Formula & Symmetry & System & Theory & Remark & Result \\
\hline
cubic ordered AlSb$_{0.75}$As$_{0.25}$ & P$\bar{4}$3m, #215 & Br$_{Sb}$ defect, alloy with an ordered atomic arrangement & DD-RSH-CAM & spin-orbit coupling matters here, and is left out & (0/2+) level relative to the valence band maximum 0.91 eV; (0/2+) level's depth below the conduction band minimum 0.56 eV \\
cubic ordered In$_{0.25}$Al$_{0.75}$P & P$\bar{4}$3m, #215 & Ar$_{i}$ defect, alloy with an ordered atomic arrangement & r2SCAN with HSE06 band edges & the carriers may be the host's own; a lower state may be missing; the host's gap may be too narrow & (0/2+) level relative to the valence band maximum 0.76 eV; (0/2+) level's depth below the conduction band minimum 1.64 eV \\
diamond cubic Si & Fd$\bar{3}$m, #227 & (Au$_{Si}$–C$_{Si}$) defect complex, ground-state structure at each charge state q & DFT-HSE06 & the spin is unsure & (−/0) level relative to the valence band maximum 0.61 eV; linear pressure coefficient of ε(0/-1) − E$_{VBM}$ 3 meV/GPa; pressure coefficient of E$_{C}$ − ε(0/-1) -20 meV/GPa \\
Al7BN8 & Cm & Ta on Al's site, an ordered alloy, on the 4b site with 4 N neighbours at a mean 1.90 Å & DFT-HSE06 & spin-orbit coupling matters here, and is left out; less sure for a partly filled d or f shell; the carriers may be the host's own; a charge may not be stable; the host's gap may be too narrow & (2−/−) level relative to the valence band maximum 4.74 eV; (2−/−) level's depth below the conduction band minimum 0.31 eV \\
AlSb & F-43m & Li on Al's site & DD-RSH-CAM & spin-orbit coupling matters here, and is left out; may be too deep; a less sure level & (2−/−) level relative to the valence band maximum 0.66 eV; (2−/−) level's depth below the conduction band minimum 1.13 eV \\
CH$_{3}$-for-Se substitution in a suspended 2H-MoSe$_{2}$ monolayer & - & - & r2SCAN+rVV10 + spin-orbit coupling & the same atoms are lower as another defect; such values missed their lab check & (0/+) level relative to the valence band maximum 0.73 eV; (0/+) level's depth below the conduction band minimum 0.73 eV; vacuum-aligned ε(+1/0) -4.75 eV; (−/0) level relative to the valence band maximum 1.54 eV; (−/0) level's depth below the conduction band minimum -0.08 eV; vacuum-aligned ε(0/-1) -3.94 eV \\
cubic Y2O3 & Ia-3 & Co on Y's site, on the Y site with 6 O neighbours at a mean 2.28 Å, net spin 5 μB at charge +3 and 6 μB at charge +2 & DFT-HSE06 & the same atoms are lower as another defect; may be a broken-symmetry spin state; the spin is unsure; the host itself traps this carrier about as well & (2+/3+) level relative to the valence band maximum 0.29 eV; (2+/3+) level's depth below the conduction band minimum 5.37 eV \\
F on As's site in free-standing monolayer arsenene (buckled honeycomb) & - & - & r2SCAN+rVV10 + spin-orbit coupling & depends on the cell's size; the same atoms are lower as another defect; such values missed their lab check & (0/+) level relative to the valence band maximum -0.38 eV; (0/+) level's depth below the conduction band minimum 2.18 eV; vacuum-aligned ε(+1/0) -5.93 eV \\
YAl3N4 & Cm & Pt on Al's site, an ordered alloy, on the 2a site with 4 N neighbours at a mean 1.95 Å & DFT-HSE06 & spin-orbit coupling matters here, and is left out; less sure for a partly filled d or f shell; the host's gap may be too narrow & (2+/3+) level relative to the valence band maximum 0.49 eV; (2+/3+) level's depth below the conduction band minimum 3.24 eV; (−/0) level relative to the valence band maximum 1.82 eV; (−/0) level's depth below the conduction band minimum 1.91 eV \\
monoclinic HfO2 & P21/c & F on O's site next to Y on Hf's site, in its lowest form at each charge & DFT-HSE06 & not checked against measurements & (−/0) level relative to the valence band maximum 5.64 eV; linear pressure coefficient of ε(0/-1) − E$_{VBM}$ 14 meV/GPa; pressure coefficient of E$_{C}$ − ε(0/-1) -14 meV/GPa \\
Zn2SnO4 & P4122 & Re on Zn's site, on the 4a site with 6 O neighbours at a mean 2.13 Å & DD-RSH-CAM & spin-orbit coupling matters here, and is left out; less sure for a partly filled d or f shell; the host's gap may be too wide & (3+/4+) level relative to the valence band maximum 1.36 eV; (3+/4+) level's depth below the conduction band minimum 3.42 eV; (2+/3+) level relative to the valence band maximum 1.85 eV; (2+/3+) level's depth below the conduction band minimum 2.92 eV; (+/2+) level relative to the valence band maximum 4.40 eV; (+/2+) level's depth below the conduction band minimum 0.38 eV \\
stibnite Sb$_{2}$S$_{3}$ & - & Ag$_{Sb}$ defect, Wyckoff position 4c, coordinated by 6 S at an average distance of 2.84 Å & DFT-HSE06 & less sure for a partly filled d or f shell; a charge may not be stable & (+/2+) level relative to the valence band maximum 0.18 eV; (+/2+) level's depth below the conduction band minimum 1.65 eV; (0/+) level relative to the valence band maximum 0.27 eV; (0/+) level's depth below the conduction band minimum 1.56 eV \\
alpha-quartz SiO2 & P3221 & S on O's site next to interstitial H, net spin 1 μB at charge 0 and 0 μB at charge -1, in a metastable form at charge -1 & HISS & one charge is never the lowest (negative U); this method missed its lab check & (−/0) level relative to the valence band maximum 5.56 eV; (−/0) level's depth below the conduction band minimum 3.42 eV \\
cubic ordered Mg$_{0.75}$Cd$_{0.25}$Te & P$\bar{4}$3m, #215 & Si$_{Te}$ defect, alloy with an ordered atomic arrangement & DD-RSH-CAM & spin-orbit coupling matters here, and is left out & (2−/−) level relative to the valence band maximum 2.51 eV; (2−/−) level's depth below the conduction band minimum 0.84 eV \\
an extra Rh atom in amorphous Ge2As3Se5 & - & mean over cells' lowest sites & HSE06 on r2SCAN geometries & not checked against measurements; a learned potential made the glass; the guest binds to a flaw of the glass in some cells & (+/3+) level relative to the valence band maximum 0.14 eV; (−/+) level relative to the valence band maximum 0.91 eV \\
alpha-quartz GeO$_{2}$ & P3$_{1}$21, #152 & (Al$_{Ge}$–Y$_{Ge}$) defect complex, ground-state structure at each charge state q & DFT-HSE06 & the pair may not be bound; not checked against measurements & (2−/−) level relative to the valence band maximum 3.30 eV; linear pressure coefficient of ε(-1/-2) − E$_{VBM}$ -22 meV/GPa; pressure coefficient of E$_{C}$ − ε(-1/-2) 78 meV/GPa \\